Calculations on Mg on Si's site in β-Si3N4 in P63/m with HSE06 (remark: further charges may be stable) yield a transition level above valence band (0/-1) of 0.67 eV, a transition level below conduction band (0/-1) of 5.10 eV, a transition level above valence band (-1/-2) of 1.45 eV and a transition level below conduction band (-1/-2) of 4.31 eV.
Calculations on substitutional Sb on the Ge site (SbGe) in rhombohedral B2 Ca1 Ge1 O6 in R-3 with r2SCAN with HSE06 band edges yield a transition level above valence band (+1/-1) of 4.45 eV and a transition level below conduction band (+1/-1) of 2.25 eV.
Calculations on substitutional Si on the As site (SiAs) in monoclinic As1 O4 Sb1 in P21/m with r2SCAN+rVV10 with HSE06 band edges (remark: further charges may be stable) yield a transition level above valence band (0/-1) of 0.90 eV and a transition level below conduction band (0/-1) of 3.81 eV.
Calculations on substitutional Dy on the K site (DyK) in monoclinic Ge2 K2 O7 Zr1 in C2/c with HSE06 (remark: further charges may be stable; 4f levels left out) yield a transition level above valence band (+2/0) of 3.98 eV and a transition level below conduction band (+2/0) of 1.96 eV.
With r2SCAN+rVV10 with HSE06 band edges, we obtain for the Se self-interstitial (Se_{i}) in orthorhombic Sc2 Se2 Te1 in Immm (remark: further charges may be stable) a transition level above valence band (0/-1) of 1.16 eV, a transition level below conduction band (0/-1) of 0.18 eV, a transition level above valence band (-1/-2) of 1.24 eV and a transition level below conduction band (-1/-2) of 0.09 eV.
With DD-RSH-CAM, we obtain for interstitial O in Hf2ON2 in I4/mmm (remark: further charges may be stable) a transition level above valence band (0/-2) of 2.56 eV and a transition level below conduction band (0/-2) of 1.30 eV.
With PBE0, we obtain for Mg on Zr's site next to a vacancy of O in monoclinic ZrO2 in P21/c a transition level above valence band (0/-1) of 4.71 eV and a transition level above valence band (-1/-2) of 5.26 eV.
Calculations on Ga vacancy in InGa2N3 in Cmc21 with r2SCAN with HSE06 band edges (remark: further charges may be stable) yield a transition level above valence band (-1/-2) of 1.79 eV and a transition level below conduction band (-1/-2) of 0.38 eV.
Calculations on an Al antisite on the Nb site (AlNb) in monoclinic aluminum niobate with HSE06 yield a transition level above valence band (+1/-1) of 1.85 eV, a transition level below conduction band (+1/-1) of 3.26 eV, a transition level above valence band (-1/-2) of 2.67 eV and a transition level below conduction band (-1/-2) of 2.44 eV.
Calculations on substitutional Pm on the Ag site (PmAg) in chalcopyrite silver gallium telluride with r2SCAN+rVV10 with HSE06 band edges (remark: further charges may be stable; 4f levels left out) yield a transition level above valence band (+2/0) of 0.67 eV and a transition level below conduction band (+2/0) of 0.57 eV.
Calculations on substitutional Ta on the Mo site (TaMo) in 3R-molybdenum diselenide with r2SCAN+rVV10 with HSE06 band edges yield a transition level above valence band (0/-1) of 0.08 eV and a transition level below conduction band (0/-1) of 1.33 eV.
With r2SCAN with HSE06 band edges, we obtain for a Se antisite on the In site (SeIn) in tetragonal B1 Cu2 In1 Se4 in I-4 a transition level above valence band (+1/0) of 0.47 eV, a transition level below conduction band (+1/0) of 1.24 eV, a transition level above valence band (0/-1) of 0.92 eV, a transition level below conduction band (0/-1) of 0.80 eV, a transition level above valence band (-1/-2) of 1.35 eV and a transition level below conduction band (-1/-2) of 0.37 eV.
Calculations on substitutional F on the O site (FO) in monoclinic Ba1 Ga2 O8 Si2 in C2/c (8f lattice site located at 0.14, 0.05, 0.4) with HSE06 yield a transition level above valence band (+1/-1) of 4.60 eV and a transition level below conduction band (+1/-1) of 1.39 eV.
With r2SCAN with HSE06 band edges, we obtain for Sm on La's site in La2Si2O7 in P1 (site 1a at 0.06 0.53 0.48) (remark: 4f levels left out) a transition level above valence band (0/-1) of 5.74 eV and a transition level below conduction band (0/-1) of 0.42 eV.
With HSE06, we obtain for substitutional N on the S site (NS) in trigonal Ge1 In1 S3 in P-31m a transition level above valence band (+1/0) of 0.76 eV, a transition level below conduction band (+1/0) of 1.15 eV, a transition level above valence band (0/-1) of 0.95 eV and a transition level below conduction band (0/-1) of 0.96 eV.
Calculations on interstitial H in In3AsP2 in Cc with HSE06 yield a transition level above valence band (+1/0) of 1.07 eV and a transition level below conduction band (+1/0) of 0.00 eV.